HSE06 gives pyrochlore Cd2Sb2O7 a cell volume per atom of 12 Å3/atom.

strained cells' stresses (r2SCAN+rVV10) predicts that Cd5OS4 (I-4) (temperature: 600, bands: hse06, carriers: electrons, doping: 19) has an AMSET input longitudinal modulus of 91 GPa.

MPB, on r2SCAN with the gap of HSE06 predicts that olivine ScLiGeO4 has a short-wavelength limit of anomalous group-velocity dispersion in a waveguide of 615 nm.

at 0 K, r2SCAN+rVV10 gives KTaWO6 (Ima2) a max. clamped EO coefficient rij of 28.69 pm/V, a largest n³r at constant strain of 228.8 pm/V and a clamped n³r/ε in the optimal direction (ε parallel to the applied field) of 5.76 pm/V.